Task: estimate the transition-state theory on r2SCAN+rVV10 result for the reaction [C4H10O3P]* + Mo(CO)6 → [C4H10O3P]Mo(CO)5* + CO at a full inhibitor layer of butylphosphonic acid (bound by BuPO3H2 → PC4H10O3* + ½ H2; 5.6 per nm²), less one molecule per cell, on clean (100)-oriented TiN surface (1.78 nm² cell, gas at 10 Pa) (remark: not checked against measurements; from a constrained structure, not a true saddle; with estimated vibrations).
Answer: base-10 logarithm of the reactive sticking coefficient, 250 °C -37.5

Task: estimate the transition-state theory on rev-vdW-DF2//r2SCAN+rVV10 result for the reaction [C4H11O3Si]H* + MoO2Cl2 → [C4H11O3Si]MoO2Cl* + HCl at a full inhibitor layer of butyltrihydroxysilane (bound by Si(nBu)(OH)3 → SiC4H11O3* + ½ H2; 5.2 per nm²) on Mo(110) (clean surface) (1.54 nm² cell, gas at 10 Pa) (remark: not checked against measurements; from a constrained structure, not a true saddle; the reference layer relaxed to a lower form; the top may be a constrained point on the way into the layer; with estimated vibrations).
Answer: base-10 logarithm of the reactive sticking coefficient, 400 °C -11.8